First-principles data

| Crystal | Space group | Functional | Result |
|---|---|---|---|
| AlBa3Sb2O9 | P-3m1 | r2SCAN | ε″ (interband, 3 eV) 0.23; ε″ (interband, 5 eV) 1.6 |
| Ni3B | Pnma | r2SCAN | ε″ (interband, 3 eV) 11; ε″ (interband, 5 eV) 6.9 |
| Al2BaSi2 | Pnma | r2SCAN | ε″ (interband, 3 eV) 28; ε″ (interband, 5 eV) 7.6 |
| Ba3Au3In8 | Immm | r2SCAN | ε″ (interband, 0.5 eV) 66; ε″ (interband, 0.75 eV) 50; ε″ (interband, 1 eV) 35; ε″ (interband, 1.25 eV) 30; ε″ (interband, 1.5 eV) 27; ε″ (interband, 2 eV) 26 |